{"compound": "cristobalite-like germanium diselenide", "space_group": "I-42d, #122", "system": "Bi_Se defect", "method": "G0W0 from r²SCAN + r²SCAN+rVV10 relaxation energies", "remark": "spin-orbit coupling matters here, and is left out; not converged with the cell's size; not checked against measurements", "(0/1+) charge transition level above the VBM [eV]": 1.19, "(1-/0) charge transition level above the VBM [eV]": 1.82}
{"compound": "monoclinic hafnium oxide", "system": "Sn_Hf–La_Hf pair, lowest formation energy configuration for each q", "method": "DD-r²SCAN", "remark": "the pair may not be bound; its two charges lie on unlike sites or axes; not checked against measurements", "(3-/1-) charge transition level above the VBM [eV]": 5.40, "pressure dependence of the (-1/-3) level above EV, d(ET − EV)/dP [meV/GPa]": 63, "pressure coefficient of the (-1/-3) transition level relative to the conduction band, as depth below the CBM [meV/GPa]": -55}
{"compound": "rhombohedral LaAlO3", "space_group": "R-3c", "system": "Sc on Al's site, in its lowest form at each charge", "method": "DFT-HSE06", "remark": "not checked against measurements", "(0/1+) charge transition level above the VBM [eV]": 0.11}
{"compound": "monoclinic YAl3N4", "space_group": "Cm, #8", "system": "Cd_Y defect, chemically ordered alloy", "method": "r²SCAN with HSE06 band edges", "remark": "the host's gap may be too narrow; this method missed its lab check", "(1-/0) charge transition level above the VBM [eV]": 1.22, "(1-/0) charge transition level below the CBM [eV]": 2.49}